When I6 Si2 V1 (C2/m, #12) is calculated with HSE06 hybrid DFT, the magnetic moment is 0.33 Bohr magnetons per atom.